Calculated properties

PtCaAs (I41md, tetragonal) by r²SCAN → resistivity times mean free path along worst axis 52.0 ×10⁻¹⁶ Ω m²
LaAgSb (P63/mmc) by r²SCAN+rVV10 → resistivity times mean free path along worst axis 198 ×10⁻¹⁶ Ω m²
W2BaP2 (I4/mmm, tetragonal) by r²SCAN → resistivity times mean free path along worst axis 120 ×10⁻¹⁶ Ω m²
Zr3Rh7Si4 (C2/m) by r²SCAN → resistivity times mean free path along worst axis 29.4 ×10⁻¹⁶ Ω m²
Mg16AuAl12 (Cm) by r²SCAN → resistivity times mean free path along worst axis 20.7 ×10⁻¹⁶ Ω m²
Bi2Ti5 (C2/m, monoclinic) by r²SCAN → resistivity times mean free path along worst axis 36.2 ×10⁻¹⁶ Ω m²
Pd9SrAs2 (I41/amd, tetragonal) by r²SCAN → resistivity times mean free path along worst axis 34.2 ×10⁻¹⁶ Ω m²
Co4Fe3 (R-3m, rhombohedral) by r²SCAN → resistivity times mean free path along worst axis 9.53 ×10⁻¹⁶ Ω m², spin polarisation of current 71 %
Pd3Sr2As5 (Ibam, orthorhombic) by r²SCAN → resistivity times mean free path along worst axis 46.3 ×10⁻¹⁶ Ω m²
InRhBaGe (P4/nmm, tetragonal) by r²SCAN → resistivity times mean free path along worst axis 288 ×10⁻¹⁶ Ω m²
EuNaP2S6 (P-1, triclinic) by r²SCAN → resistivity times mean free path along worst axis 231 ×10⁻¹⁶ Ω m², spin polarisation of current 98 %
Ga8Zn3Mg2 (C2/m, monoclinic) by r²SCAN → resistivity times mean free path along worst axis 24.6 ×10⁻¹⁶ Ω m²
Al5Zr2Si (Pbam, orthorhombic) by r²SCAN → resistivity times mean free path along worst axis 11.7 ×10⁻¹⁶ Ω m²
SnZn2Na4Ge (Amm2, orthorhombic) by r²SCAN → resistivity times mean free path along worst axis 494 ×10⁻¹⁶ Ω m²
BiSn2Ag7Mg2 (Cmmm, orthorhombic) by r²SCAN → resistivity times mean free path along worst axis 21.1 ×10⁻¹⁶ Ω m²
TiTaNb2 (P4/mmm) by r²SCAN → resistivity times mean free path along worst axis 6.72 ×10⁻¹⁶ Ω m²
MnCuO3F (C2/m, monoclinic) by r²SCAN+U → resistivity times mean free path along worst axis 218 ×10⁻¹⁶ Ω m², spin polarisation of current 100 %
RhPd2S2 (Ibam, orthorhombic) by r²SCAN → resistivity times mean free path along worst axis 26.0 ×10⁻¹⁶ Ω m²
Ru3V2 (I4/mmm, tetragonal) by r²SCAN → resistivity times mean free path along worst axis 28.7 ×10⁻¹⁶ Ω m²
RhSe (Cmcm) by r²SCAN+rVV10 → resistivity times mean free path along worst axis 16.9 ×10⁻¹⁶ Ω m²
Sc4PTe2S (P2/m, monoclinic) by r²SCAN → resistivity times mean free path along worst axis 54.5 ×10⁻¹⁶ Ω m²
Sn3Ag2Ba3 (Cmcm, orthorhombic) by r²SCAN → resistivity times mean free path along worst axis 66.0 ×10⁻¹⁶ Ω m²
BaCaMg2In2 (P-3m1) by r²SCAN → resistivity times mean free path along worst axis 30.3 ×10⁻¹⁶ Ω m²
Ta2Zn3Ge (P63/mmc) by r²SCAN → resistivity times mean free path along worst axis 29.6 ×10⁻¹⁶ Ω m²